Simulation summary

gaseous TaFCl, name: chlorofluorotantalum by ωB97X-D3(BJ) (remark: a ground state's spin is unsure) => zero-point vibrational energy (ZPVE) 0.066 eV
gaseous RhCl(OH)⁺, triplet, cation of: chloro(hydroxo)rhodium by ωB97X-D3(BJ) => zero-point vibrational energy (ZPVE) 0.400 eV